Simulation summary

BiRuO$_{3}$ (#161), +1% isotropic strain within the (0001) plane / MACE-MPA-0 (machine-learned potential) / elastic strain energy 1.735 meV/atom / average in-plane stress (σ$_{xx}$ + σ$_{yy}$)/2 (tensile > 0) 2.154 GPa
Ge2OF2 (C2/m), -1.5% biaxial strain in the (001) plane, other dimensions held / vdW-DF-cx / elastic strain energy 1.037 meV/atom / average in-plane stress (σ$_{xx}$ + σ$_{yy}$)/2 (tensile > 0) -0.782 GPa
AlB$_{5}$As$_{6}$ (#6), +3% isotropic strain within the (100) plane / GFN1-xTB (tight binding) / elastic strain energy 22.66 meV/atom / average in-plane stress (σ$_{xx}$ + σ$_{yy}$)/2 (tensile > 0) 7.992 GPa
W$_{3}$Re (#71), uniaxial [010] strain of +0.8% / PET-OMat-S (machine-learned potential) / elastic strain energy 1.200 meV/atom / uniaxial stress (tension positive) 2.976 GPa
SnSi3Ge4 (Cm), +0.8% biaxial strain in the (001) plane / LDA / elastic strain energy 1.582 meV/atom / average in-plane stress (σ$_{xx}$ + σ$_{yy}$)/2 (tensile > 0) 1.413 GPa
Ni$_{2}$PtPd (#12), -2% isotropic strain within the (001) plane / SevenNet-0 (machine-learned potential) / elastic strain energy 7.825 meV/atom / average in-plane stress (σ$_{xx}$ + σ$_{yy}$)/2 (tensile > 0) -4.838 GPa
Ga$_{3}$AlN$_{4}$ (#8), +3% isotropic strain within the (100) plane / GFN1-xTB (tight binding) / elastic strain energy 14.33 meV/atom / average in-plane stress (σ$_{xx}$ + σ$_{yy}$)/2 (tensile > 0) 5.672 GPa
tetragonal Mn6PtNiN2 (manganese platinum nickel nitride) (P4/mmm), biaxial ε∥ = +1.2%, (001) plane / PET-OMat-S (machine-learned potential) / elastic strain energy 2.354 meV/atom / average in-plane stress (σ$_{xx}$ + σ$_{yy}$)/2 (tensile > 0) 2.835 GPa
HfSnS2Se2, sheet, +2% uniaxial strain in its plane, at right angles to a shortest lattice vector, other dimensions held / PBEsol / elastic strain energy 2.904 meV/atom / uniaxial membrane stress (negative in compression) 1.191 N/m
tetragonal strontium magnesium tungstate, +1% isotropic strain within the (001) plane / PBE / elastic strain energy 1.713 meV/atom / average in-plane stress (σ$_{xx}$ + σ$_{yy}$)/2 (tensile > 0) 2.105 GPa
Mg$_{3}$Ag$_{4}$In (#166), +0.5% isotropic strain within the (0001) plane / SevenNet-l3i5 (machine-learned potential) / elastic strain energy 0.260 meV/atom / average in-plane stress (σ$_{xx}$ + σ$_{yy}$)/2 (tensile > 0) 0.430 GPa
Y3InGa3AlN8 (Pm), +2% uniaxial strain along [001] / PET-OMAD-S+D3(BJ) (machine-learned potential) / elastic strain energy 1.898 meV/atom / uniaxial stress (tension positive) 2.228 GPa
ScGaAlInO6 (R3), +1.5% uniaxial strain along [0001], other dimensions held / SevenNet-0+D3(BJ) (machine-learned potential) / elastic strain energy 1.945 meV/atom / uniaxial stress (tension positive) 3.869 GPa
FePtNi (#156), +1% isotropic strain within the (0001) plane / PET-OMat-S (machine-learned potential) / elastic strain energy 3.113 meV/atom / average in-plane stress (σ$_{xx}$ + σ$_{yy}$)/2 (tensile > 0) 3.700 GPa
α-quartz silicon(IV) oxide (#154), +2.4% isotropic strain within the (0001) plane / r2SCAN / elastic strain energy 3.071 meV/atom / average in-plane stress (σ$_{xx}$ + σ$_{yy}$)/2 (tensile > 0) 1.952 GPa
SrAgAs (P63/mmc), +2.4% uniaxial strain along [1-100] / PBE / elastic strain energy 3.984 meV/atom / uniaxial stress (tension positive) 2.088 GPa